Within r²SCAN, WMoCr (space group Amm2) is found to have a bulk resistivity times mean free path along the axis where the product is largest of 17.6 ×10⁻¹⁶ Ω m². Within r²SCAN+rVV10, Ti2IrTe6 (space group C2/m) is found to have a bulk resistivity times mean free path along the axis where the product is largest of 452 ×10⁻¹⁶ Ω m². Within r²SCAN, Sr2NiPdIn4 (space group Amm2) is found to have a bulk resistivity times mean free path along the axis where the product is largest of 24.7 ×10⁻¹⁶ Ω m². Ti2Pd9Bi (space group P4/mmm) was studied in r²SCAN, where its bulk resistivity times mean free path along the axis where the product is largest equals 49.0 ×10⁻¹⁶ Ω m².